Computed values

According to PBEsol, ZrTi<sub>2</sub>SiO<sub>8</sub> in #65 has an isotropic shear modulus μ (Hill approximation) of 118.4 GPa, an aggregate Young's modulus Y (VRH) of 303.1 GPa, an isotropic Poisson ratio (VRH) of 0.280, an isotropic aggregate V<sub>P</sub> of 9.152 km s⁻¹ and a shear sound speed (polycrystalline) of 5.058 km s⁻¹. At the MACE-MPA-0+D3(BJ) (machine-learned potential) level, ScInAl<sub>2</sub>N<sub>4</sub> in #10 shows an isotropic shear modulus μ (Hill approximation) of 139.7 GPa, an aggregate Young's modulus Y (VRH) of 347.3 GPa, an isotropic Poisson ratio (VRH) of 0.243, an isotropic aggregate V<sub>P</sub> of 8.615 km s⁻¹, a shear sound speed (polycrystalline) of 5.021 km s⁻¹ and a Debye temperature from elastic constants of 767.0 K. At the rigid-ion Morse (force field) level, Sr<sub>3</sub>Cr<sub>2</sub>O<sub>6</sub> in #139 shows an isotropic shear modulus μ (Hill approximation) of 44.18 GPa, an aggregate Young's modulus Y (VRH) of 116.9 GPa, a single-crystal elastic constant C11 of 166.3 GPa, a single-crystal elastic constant C12 of 138.2 GPa, a single-crystal elastic constant C13 of 54.86 GPa and a single-crystal elastic constant C33 of 174.5 GPa. According to PET-OMAD-S (machine-learned potential), Zn<sub>5</sub>In<sub>2</sub>S<sub>8</sub> in #119 has an isotropic shear modulus μ (Hill approximation) of 26.90 GPa, an aggregate Young's modulus Y (VRH) of 69.60 GPa, a single-crystal elastic constant C11 of 100.0 GPa, a single-crystal elastic constant C12 of 23.06 GPa, a single-crystal elastic constant C13 of 45.35 GPa and a single-crystal elastic constant C33 of 78.48 GPa. According to PET-OMAD-S (machine-learned potential), Ta<sub>2</sub>NbW<sub>5</sub> in #25 has an isotropic shear modulus μ (Hill approximation) of 99.78 GPa, an aggregate Young's modulus Y (VRH) of 264.2 GPa, an isotropic Poisson ratio (VRH) of 0.324, an isotropic aggregate V<sub>P</sub> of 4.726 km s⁻¹, a shear sound speed (polycrystalline) of 2.413 km s⁻¹ and a Debye temperature from elastic constants of 315.2 K. At the PET-MAD-S 1.6 (machine-learned potential) level, LiAgCl<sub>2</sub> in #115 shows an isotropic shear modulus μ (Hill approximation) of 3.46 GPa, an aggregate Young's modulus Y (VRH) of 10.00 GPa, a single-crystal elastic constant C11 of 37.11 GPa, a single-crystal elastic constant C12 of 22.85 GPa, a single-crystal elastic constant C13 of 30.17 GPa and a single-crystal elastic constant C33 of 38.23 GPa. At the PET-OMat-S (machine-learned potential) level, CuAl3As2Se2 in P-4m2 shows an isotropic shear modulus μ (Hill approximation) of 34.04 GPa, an aggregate Young's modulus Y (VRH) of 87.01 GPa, a single-crystal elastic constant C11 of 120.1 GPa, a single-crystal elastic constant C12 of 27.60 GPa, a single-crystal elastic constant C13 of 49.67 GPa and a single-crystal elastic constant C33 of 93.55 GPa. At the LDA level, Ba<sub>2</sub>H<sub>3</sub>Cl in #164 shows an isotropic shear modulus μ (Hill approximation) of 21.15 GPa, an aggregate Young's modulus Y (VRH) of 53.95 GPa, a single-crystal elastic constant C11 of 80.84 GPa, a single-crystal elastic constant C12 of 28.25 GPa and a single-crystal elastic constant C13 of 25.35 GPa. According to EAM (force field), NiCuAl<sub>2</sub> in #156 (remark: doubtful: it relaxed to a cell whose proportions differ from the given one's by over 8%) has an isotropic shear modulus μ (Hill approximation) of 28.99 GPa, an aggregate Young's modulus Y (VRH) of 77.49 GPa, a single-crystal elastic constant C11 of 112.2 GPa, a single-crystal elastic constant C12 of 65.11 GPa, a single-crystal elastic constant C13 of 54.20 GPa and a single-crystal elastic constant C33 of 140.9 GPa. According to PBEsol, Sr2ZnSeO6 in Fm-3m has an isotropic shear modulus μ (Hill approximation) of 78.51 GPa, an aggregate Young's modulus Y (VRH) of 199.4 GPa, a single-crystal elastic constant C11 of 226.4 GPa, a single-crystal elastic constant C12 of 103.3 GPa, a single-crystal elastic constant C44 of 92.38 GPa and a Γ-point frequency of the computational cell's topmost phonon branch of 706.2 1/cm. At the PET-OMat-S (machine-learned potential) level, TiCu<sub>3</sub> in #123 shows an isotropic shear modulus μ (Hill approximation) of 31.03 GPa, an aggregate Young's modulus Y (VRH) of 85.88 GPa, a Γ-point frequency of the computational cell's topmost phonon branch of 219.3 1/cm and an isotropic Poisson ratio (VRH) of 0.384. According to HSE12s, Sc<sub>2</sub>PtAg in #123 has an isotropic shear modulus μ (Hill approximation) of 38.47 GPa, an aggregate Young's modulus Y (VRH) of 102.6 GPa, a single-crystal elastic constant C11 of 155.8 GPa, a single-crystal elastic constant C12 of 86.01 GPa, a single-crystal elastic constant C13 of 85.46 GPa and a single-crystal elastic constant C33 of 113.6 GPa. At the PBEsol level, SrPbTi2O6 in Pmm2 shows an isotropic shear modulus μ (Hill approximation) of 72.08 GPa, an aggregate Young's modulus Y (VRH) of 180.9 GPa, an isotropic Poisson ratio (VRH) of 0.255, an isotropic aggregate V<sub>P</sub> of 5.736 km s⁻¹ and a shear sound speed (polycrystalline) of 3.289 km s⁻¹. According to PBEsol, Li<sub>3</sub>BiS<sub>4</sub> in #121 has an isotropic shear modulus μ (Hill approximation) of 10.77 GPa, an aggregate Young's modulus Y (VRH) of 28.86 GPa, a single-crystal elastic constant C11 of 36.83 GPa, a single-crystal elastic constant C12 of 25.95 GPa and a single-crystal elastic constant C13 of 26.62 GPa. At the PET-OMat-S (machine-learned potential) level, Sc7AlN8 in Cmmm shows an isotropic shear modulus μ (Hill approximation) of 148.0 GPa, an aggregate Young's modulus Y (VRH) of 355.3 GPa, an isotropic Poisson ratio (VRH) of 0.200, an isotropic aggregate V<sub>P</sub> of 9.690 km s⁻¹, a shear sound speed (polycrystalline) of 5.933 km s⁻¹ and a Debye temperature from elastic constants of 871.6 K. At the MACE-MPA-0 (machine-learned potential) level, CsKOsO<sub>4</sub> in #82 shows an isotropic shear modulus μ (Hill approximation) of 3.32 GPa, an aggregate Young's modulus Y (VRH) of 9.39 GPa, a single-crystal elastic constant C11 of 33.70 GPa, a single-crystal elastic constant C12 of 15.07 GPa, a single-crystal elastic constant C13 of 12.40 GPa and a single-crystal elastic constant C33 of 22.26 GPa. According to MACE-MPA-0 (machine-learned potential), IrGa2 in Immm has an isotropic shear modulus μ (Hill approximation) of 51.57 GPa, an aggregate Young's modulus Y (VRH) of 139.3 GPa, an isotropic Poisson ratio (VRH) of 0.351, an isotropic aggregate V<sub>P</sub> of 4.256 km s⁻¹, a shear sound speed (polycrystalline) of 2.040 km s⁻¹ and a Debye temperature from elastic constants of 278.1 K. According to PBEsol, CaMgZn<sub>2</sub>Bi<sub>2</sub>N<sub>6</sub> in #1 has an isotropic shear modulus μ (Hill approximation) of 41.41 GPa, an aggregate Young's modulus Y (VRH) of 110.5 GPa, a Γ-point frequency of the computational cell's topmost phonon branch of 625.3 1/cm, an alloy formation enthalpy from the P1 parent compounds CaMg<sub>3</sub>Bi<sub>2</sub>N<sub>6</sub> and CaZn<sub>3</sub>Bi<sub>2</sub>N<sub>6</sub> of -2.412 meV per atom, an isotropic Poisson ratio (VRH) of 0.334 and an isotropic aggregate V<sub>P</sub> of 5.053 km s⁻¹. According to PBEsol, MgHg<sub>2</sub>Te<sub>3</sub> in #156 has an isotropic shear modulus μ (Hill approximation) of 12.70 GPa, an aggregate Young's modulus Y (VRH) of 34.42 GPa, a single-crystal elastic constant C11 of 61.88 GPa, a single-crystal elastic constant C12 of 32.31 GPa, a single-crystal elastic constant C13 of 26.67 GPa and a single-crystal elastic constant C33 of 61.68 GPa. According to PET-OMat-S (machine-learned potential), SrMgCo<sub>2</sub>Si<sub>2</sub> in #164 has an isotropic shear modulus μ (Hill approximation) of 52.70 GPa, an aggregate Young's modulus Y (VRH) of 129.0 GPa, a single-crystal elastic constant C11 of 178.3 GPa, a single-crystal elastic constant C12 of 48.08 GPa, a single-crystal elastic constant C13 of 32.81 GPa and a single-crystal elastic constant C33 of 128.5 GPa. At the PET-OMAD-S (machine-learned potential) level, In3GaAl2N6 in P3m1 shows an isotropic shear modulus μ (Hill approximation) of 69.97 GPa, an aggregate Young's modulus Y (VRH) of 182.6 GPa, a single-crystal elastic constant C11 of 249.8 GPa, a single-crystal elastic constant C12 of 110.0 GPa, a single-crystal elastic constant C13 of 93.20 GPa and a single-crystal elastic constant C33 of 313.2 GPa. At the PBEsol level, half-Heusler LiAlSn in #216 shows an isotropic shear modulus μ (Hill approximation) of 32.99 GPa, an aggregate Young's modulus Y (VRH) of 80.42 GPa, a single-crystal elastic constant C11 of 81.03 GPa, a single-crystal elastic constant C12 of 31.05 GPa, a single-crystal elastic constant C44 of 39.72 GPa and an isotropic Poisson ratio (VRH) of 0.219. According to PBEsol, TeO<sub>3</sub> in #167 (at 6 GPa) has an isotropic shear modulus μ (Hill approximation) of 108.2 GPa, an aggregate Young's modulus Y (VRH) of 254.5 GPa, a single-crystal elastic constant C11 of 239.0 GPa, a single-crystal elastic constant C12 of 9.54 GPa, a single-crystal elastic constant C13 of 110.2 GPa and a single-crystal elastic constant C33 of 303.7 GPa. At the MACE-MPA-0 (machine-learned potential) level, EuCuCoP2 in I-4m2 shows an isotropic shear modulus μ (Hill approximation) of 56.56 GPa, an aggregate Young's modulus Y (VRH) of 139.5 GPa, a single-crystal elastic constant C11 of 206.5 GPa, a single-crystal elastic constant C12 of 55.51 GPa, a single-crystal elastic constant C13 of 59.88 GPa and a single-crystal elastic constant C33 of 87.56 GPa.